{"compound": "diamond-cubic germanium", "space_group": "Fd-3m", "system": "In_Ge-In_Ge, net spin 1 μB at charge -1 and 0 μB at charge -2", "method": "r2SCAN", "remark": "the pair isn't bound at some charges; one charge would lose its carrier to a band; the carrier changes its orbital on the way; such barriers missed their lab check, and real ones can be far lower", "classical capture barrier from the configuration-coordinate curves (electron capture at charge -1) [eV]": 0.03, "Marcus capture barrier (electron capture at charge -1) [eV]": 0.03, "Marcus capture barrier (hole capture at charge -2) [eV]": 0.24}
{"compound": "a-InZnO (In:Zn = 1:1)", "system": "Zn atom (with a share of the trapped electrons; neighbours O at 1.98 and 1.98 Å; H at 1.67 Å; nearest metal In at 2.57 Å; 1.53 Å from the defect) at an O vacancy with one H 2.0 Å away (charge -1; as H on metal; the missing O was bonded to 3 In and 1 Zn; the metals nearest to the vacant site are Zn at 1.5 Å, In at 2.0 Å, In at 2.3 Å, In at 2.8 Å and In at 3.0 Å)", "method": "r2SCAN", "remark": "not checked against measurements; a learned potential made the glass; it may ionize in a larger cell; metals trap two of the electrons, and in HSE06 such forms are almost never as stable as charge +1; without the cell's charged background, about 0.2 eV higher per unit of positive charge; with the core hole its sign may differ", "initial-state Zn 1s binding-energy shift (relative to its element's mean in the defect-free film) [eV]": 1.42, "initial-state Zn 1s binding-energy shift (relative to the same atom without the defect) [eV]": 1.22}
{"compound": "Ti", "space_group": "P63/mmc", "system": "Cr on Ti's site", "method": "optB86b-vdW on r2SCAN geometries", "remark": "not checked against measurements", "solution energy (against bulk Cr) [eV]": 0.87}
{"compound": "a shorted capacitor of polar (Pca21) Hf0.5Zr0.5O2 (001) between N-ended VN(111) electrodes", "system": "8 cation planes thick, ordered alloy, rock-salt VN strained to fit the film, abrupt single-domain model, polarization counted from cubic fluorite", "method": "PBEsol on r2SCAN+rVV10 geometries", "remark": "the same calculation in HSE06 missed its lab check; an electrode reconstructed; sensitive to spin", "electron barrier (interface that the polarization points toward) [eV]": 2.95, "hole barrier (interface that the polarization points toward) [eV]": 1.16}
{"compound": "zirconium boride", "space_group": "P6/mmm", "system": "Ag_B", "method": "PBEsol on r2SCAN geometries", "remark": "not checked against measurements; may not be converged with the cell's size", "solution energy (against bulk Ag and bulk B) [eV]": 5.46}
{"compound": "the reaction CH2OH* → CHOH* + H* on Ir(100)", "method": "RPBE//rev-vdW-DF2", "remark": "not checked against measurements", "reaction energy (each species adsorbed separately) [eV]": -0.55}
{"compound": "fully H-terminated diamond(111) (1 ML, one H per top-layer C)", "system": "etch step (*C)3CH + H2O(g) → (*C)2CH(OH) + *CH (H2O breaking the C-C back bond), 0.88 nm² cell", "method": "r2SCAN+rVV10", "change in the cell's outward dipole (at the transition state, from the surface before the step) [e Å]": -0.42, "change in the cell's outward dipole (with the products adsorbed, from the surface before the step) [e Å]": -0.18}
{"compound": "bare wurtzite ZnO(10-10) surface", "system": "N atom (in C6H18N3Zr; bonded to 2 C and Zr, and to Zn of the surface; one of 2 alike) of the adsorbed product of the step Zr(NMe2)4 → Zr(NMe2)3* + NMe2*, coverage 0.75 per nm²", "method": "r2SCAN on r2SCAN+rVV10 geometries", "remark": "the product may have lower forms", "Bader charge of N (ground state) [e]": -1.25, "Bader charge of N (with the core hole, counting its charge) [e]": -1.20, "adsorbate's gain of Bader electrons with the core hole (which overstates the charge transfer)": 0.26, "range of the initial-state N 1s shifts over the like atoms (highest less lowest) [eV]": 0.05}
{"compound": "Sn at the coincidence interface of Ru(0001) with two sheets of graphene", "system": "one solute atom per 0.82 nm², matched at 13:16 surface cells, rotated by 13.9°, graphene strained by -1% and -1%", "method": "RPBE+D4", "remark": "the same calculation in r2SCAN missed its lab check; an idealized interface, with no sites tried inside the graphene; its dispersion energy is unsure; its electronic state is unsure", "Rice-Wang change in the work of separation per solute atom (negative if embrittling) (solute on the graphene fracture surface) [eV]": 3.84}
{"compound": "the gas-phase ligand exchange ReF6 + AlH(CH3)2 → ReHF5 + Al(CH3)2F", "method": "transition-state theory with Eckart tunneling on ωB97M-V//ωB97X-D3(BJ)", "remark": "not checked against measurements; overstated, as the saddle lies below the reactants; strong spin-orbit coupling is left out", "log10 of the rate constant in cm³ molecule⁻¹ s⁻¹ (100 °C, high-pressure limit)": -14.5, "log10 of the rate constant in cm³ molecule⁻¹ s⁻¹ (200 °C, high-pressure limit)": -14.6, "log10 of the rate constant in cm³ molecule⁻¹ s⁻¹ (300 °C, high-pressure limit)": -14.6, "log10 of the rate constant in cm³ molecule⁻¹ s⁻¹ (400 °C, high-pressure limit)": -14.6}
{"compound": "N_O point defect close to the interface of amorphous Al2O3 on amorphous In3GaZn2O8", "system": "2.4 Å into the amorphous In3GaZn2O8 from interface 1, at a site bonded to 2 Ga + 1 Zn, Fermi level at the VBM of amorphous In3GaZn2O8, against N2 molecules and O2 molecules", "method": "HISS", "remark": "one site in one model; includes a wider rearrangement of the stack; not checked against measurements", "formation energy (charge +4) [eV]": -4.32, "formation energy (charge +2) [eV]": 0.24}
{"compound": "HfO2", "space_group": "Pca21", "system": "F on O's site next to Sc on Hf's site, charge +1, spin 1/2, on the O site with 3 Hf at a mean 2.10 Å, about C1 symmetry, nucleus: Hf with 7 O at 2.09 to 2.21 Å, 2.14 Å from the atom with the most spin", "method": "HSE06", "remark": "a lower, rearranged state exists; the electron may be partly the host's own; the isotropic part lacks core polarization", "principal ¹⁷⁷Hf hyperfine value (smallest in size) [MHz]": -19.4, "principal ¹⁷⁷Hf hyperfine value (middle in size) [MHz]": -20.0, "principal ¹⁷⁷Hf hyperfine value (largest in size) [MHz]": -22.1}
{"compound": "m-phase ZrO2 (P21/c) containing strontium at 6.25% and tantalum at 12.5% of all cations", "system": "stress-free, one quasi-random Zr26Ta4Sr2O64 cell", "method": "HSE06", "remark": "not checked against measurements", "shortest edge of the pseudocubic cell [Å]": 5.169, "middle edge of the pseudocubic cell [Å]": 5.209, "longest edge of the pseudocubic cell [Å]": 5.330}
{"compound": "low-cristobalite SiO2 (101) facet terminated by single silanols at 4.9/nm²", "system": "O atom (in C5H5FeO3; bonded to 2 O) of the adsorbed product of the step O-Fe(C5H5)* + O3 → O-Fe(C5H5O3)* (earlier: FeCp2 binds at O-H and loses Cp as CpH), coverage 0.61 per nm²", "method": "r2SCAN ΔSCF on r2SCAN+rVV10 geometries", "remark": "not checked against measurements; the product may have lower forms", "initial-state part of the O 1s shift (relative to O bonded to 2 O in gaseous O3) [eV]": -4.86}
{"compound": "a-InGaZnO (In:Ga:Zn = 10:1:1)", "system": "O atom (bonded to 2 In and 1 Ga; 3.47 Å from the defect) at interstitial H (charge -1; as H on metal; nearest metals In at 1.8 Å, Zn at 2.7 Å, In at 2.9 Å, In at 3.3 Å and Ga at 3.3 Å)", "method": "r2SCAN", "remark": "not checked against measurements; a learned potential made the glass; the structure isn't a minimum in HSE06; usually not the lowest form at this charge; without the cell's charged background, about 0.2 eV higher per unit of positive charge; with the core hole its sign may differ", "initial-state O 1s binding-energy shift (relative to its element's mean in the defect-free film) [eV]": -0.10, "initial-state O 1s binding-energy shift (relative to the same atom without the defect) [eV]": -0.08}
{"compound": "reaction Si(CH3)3(OCH(CH2N(CH3)2)(CH3))* → dmap* + Si(CH3)3* on Cu(111)", "system": "dmap: 1-dimethylamino-2-propoxide", "method": "optB88-vdW//rev-vdW-DF2", "remark": "not checked against measurements", "reaction energy (each species adsorbed separately) [eV]": 0.46}
{"compound": "the aqueous cleavage of the Si-O bond of Si(CH3)2-O in the ring Si(CH3)2O(SiH2O) (a cluster model of a low-k organosilicate) by HF2⁻", "system": "3 further explicit waters, etchant at 1 mol/L, associative path", "method": "ωB97M-V/SMD//B3LYP-D4", "remark": "this method missed its lab check", "gas-phase electronic part of the Gibbs energy barrier at 25 °C [kJ/mol]": -70.8, "continuum solvation part of the Gibbs energy barrier at 25 °C [kJ/mol]": 46.1, "zero-point part of the Gibbs energy barrier at 25 °C [kJ/mol]": 6.4, "thermal enthalpy part of the Gibbs energy barrier at 25 °C [kJ/mol]": 1.3, "entropic (-TΔS) part of the Gibbs energy barrier at 25 °C [kJ/mol]": 49.5}
{"compound": "an O vacancy near the interface of Al2O3 on GaN(0001)", "system": "4.8 Å into the amorphous Al2O3 from interface 1, the Ga face, (0001), of GaN against Al2O3", "method": "HSE06", "remark": "one site in one model; a metastable level; a lower state of another sort isn't counted; a lower structure may be missing; this method missed its lab check", "transition level above valence band of GaN (+2/+1) [eV]": 2.52}
{"compound": "amorphous SnO2", "system": "reaction Sn-O + NH3 → Sn-NH2 + H-O of one molecule with one Sn-O bond, at one 2.05 Å bond picked for a low transition state, with the attacked Sn bonded to 5 O, and the leaving O to 3 Sn at angles of 106° and 126° to the bond", "method": "rev-vdW-DF2 on r2SCAN+rVV10 geometries", "remark": "barely checked against measurements; a learned potential made the glass; other bonds change too; probably about 0.2 eV too low, to judge by coupled cluster on molecules; the search is unsure in glasses with a metal; the attacked bond doesn't fully break", "transition-state energy (relative to the free gas and the empty glass) [eV]": 0.53}
{"compound": "zinc-blende GaAs", "space_group": "F-43m", "system": "Ag on Ga's site, charge -2, atom: As with 3 Ga at 2.40 Å and 1 Ag at 2.51 Å, 2.5 Å from the defect", "method": "PBEsol ΔSCF on r2SCAN geometries", "remark": "such values missed their lab check; one k-point can split like atoms by about 0.3 eV", "core-level As 3d binding-energy shift (relative to the perfect crystal) [eV]": -0.90}
{"compound": "bare (111) face of Ni", "system": "recoil ejection of Ni from the surface, kick along the outward normal to the Ni atom, which has 9 Ni-Ni bonds to the surface and is outermost, 0.62 nm² cell at 0 K, one trajectory after a recoil of 6.479 eV", "method": "r2SCAN molecular dynamics", "kinetic energy of the Ni along the normal (at 12.95 fs) [eV]": 5.76, "kinetic energy of the Ni along the normal (at 23.6 fs) [eV]": 5.01, "kinetic energy of the Ni along the normal (at 37.53 fs) [eV]": 3.93, "kinetic energy of the Ni along the normal (at 50.78 fs) [eV]": 2.93, "kinetic energy of the Ni along the normal (at 69.83 fs) [eV]": 1.88, "kinetic energy of the Ni along the normal (at 93.97 fs) [eV]": 1.13}
{"compound": "ordered Hf0.5Zr0.5O2", "space_group": "Pc", "system": "Sc_Hf-Al_Zr, polar orthorhombic phase, Hf and Zr in alternate (001) planes, charge -1, spin 1/2, about C1 symmetry, nucleus: Zr with 7 O at 2.03 to 2.31 Å, 4.72 Å from the atom with the most spin", "method": "HSE06", "remark": "this charge is never the stable one; the isotropic part is numerically unsure by about 3 MHz; the isotropic part lacks core polarization", "isotropic ⁹¹Zr hyperfine coupling a [MHz]": -2.61}
{"compound": "sphalerite zinc telluride", "system": "V_Zn, net spin 0 μB at charge 0 and 1 μB at charge -1", "method": "DD-r2SCAN", "remark": "the spin is unsure", "mass-weighted displacement ΔQ between the charge states (0/-1) [amu^½ Å]": 14.27, "largest displacement of an atom between the charge states (0/-1) [Å]": 0.72}
{"compound": "a-GaZnO (Ga:Zn = 5:1)", "system": "Ga atom (neighbours O at 1.83, 1.87, 1.97, 1.99 and 2.03 Å; nearest metal Ga at 2.92 Å; 2.38 Å from the defect) at interstitial H (charge +1; as a hydroxyl; nearest metals Ga at 2.3 Å, Ga at 2.4 Å, Ga at 2.5 Å, Ga at 2.6 Å and Ga at 3.4 Å)", "method": "LAK ΔSCF on r2SCAN geometries", "remark": "not checked against measurements; a learned potential made the glass; includes a lasting rearrangement of the glass; without the cell's charged background, about 0.2 eV higher per unit of positive charge", "core-level Ga 2p binding-energy shift (relative to its element's mean in the defect-free film) [eV]": 0.17}
{"compound": "β-trisilicon tetranitride", "system": "V_N-Ge_Si, in its lowest form at each charge", "method": "HSE06", "remark": "the supercell may bias an open shell's anisotropy; a charge isn't stable at this strain; not checked against measurements", "change in formation energy at +2% biaxial strain in the (001) plane (charge 0) [meV]": -136}
{"compound": "unmodified rhodium (111)", "system": "ordered monolayer of the alkyne C20H38 (R-C≡CH → RCC* + ½ H2, R = octadecyl), 5.36 molecules per nm², 1 per cell", "method": "optB88-vdW on rev-vdW-DF2 geometries", "remark": "not checked against measurements; noisy by about 0.05 eV", "work function of the uncoated surface [eV]": 5.46}
{"compound": "antipolar orthorhombic (Pbca) Hf0.5Zr0.5O2 with Se on 1.56% of the anion sites", "system": "stress-free, one quasi-random Hf16Zr16O63Se cell", "method": "r2SCAN+rVV10", "remark": "not checked against measurements", "energy relative to the polar Pca21 phase [meV per formula unit]": -17.6}
{"compound": "Si2H6(ads) → SiH3SiH2(ads) + H(ads) on Si-terminated PtSi(011), axes b < a < c, at an Cl precoverage of 6.3 nm⁻²", "system": "1.58 nm² cell", "method": "rev-vdW-DF2", "Si-H distance in the transition state (breaking bond) [Å]": 1.92, "magnitude of the transition state's imaginary frequency (rigid slab) [cm-1]": 185, "net Bader charge on the adsorbate in the transition state [e]": 0.33, "zero-point correction to the forward barrier [eV]": -0.03}
{"compound": "Si3H8* → SiH3SiH2SiH2* + H* on the Si-terminated Mo3Si(110) surface with 3.7 N(CH3)2/nm² preadsorbed", "system": "1.35 nm² cell", "method": "harmonic transition-state theory on optB88-vdW//rev-vdW-DF2", "remark": "the same calculation in rev-vdW-DF2 missed its lab check on clean surfaces' barriers; the layer rearranges into a higher form than its reference, and a lower one may exist; the search may have missed a lower arrangement of the layer", "log10 of the backward rate constant in s⁻¹ (300 °C, per site at unit coverages)": 8.5, "log10 of the reaction probability per collision from the gas (300 °C, if the layer doesn't block it)": 0.0}
{"compound": "argutite (germanium(IV) oxide)", "system": "Bi_Ge", "method": "r2SCAN with HSE06 band edges", "remark": "such peaks were too low in GaN; this method missed its lab check on levels", "emission peak if radiative (hole capture at charge 0) [eV]": 1.73}
{"compound": "rearranged form of amorphous InGaZnO4 with OH, then modified (added HF: 5.2 per nm²)", "system": "recoil ejection of ZnF from the surface, kick along the outward normal to the group ZnF as a whole with ligands that it shared with its neighbours, which has 3 Zn-O, 1 Zn-F and 1 F-Zn bonds to the surface and whose Zn lies 3.80 Å below the highest atom, 1.16 nm² cell at 0 K", "method": "r2SCAN", "remark": "a learned potential made the glass", "mean Bader charge of the F bonded to it (before the kick) [e]": -0.79, "mean Bader charge of the O bonded to it (before the kick) [e]": -1.27, "mean Bader charge of the Zn bonded to it (before the kick) [e]": 1.40}
{"compound": "freestanding (101)-oriented tetragonal Hf0.5Zr0.5O2 (P42/nmc) thin film with a thickness of 6 cation layers", "system": "indexed on a 3.6 × 3.6 × 5.2 Å cell, Hf and Zr in alternate planes, bare, doped with 2 In for Hf and 1 O vacancy per 45 Å² cell, dopants in the second cation layer", "method": "r2SCAN+rVV10", "remark": "not checked against measurements; the doped film is only metastable", "mean effective coordination number of In": 6.35, "mean bond length of In [Å]": 2.216, "mean Bader charge of In [e]": 2.01, "shortest distance from In to In [Å]": 3.61, "shortest distance from In to O vacancy [Å]": 4.08, "mean change in the bond vectors far from the dopants [Å]": 0.01}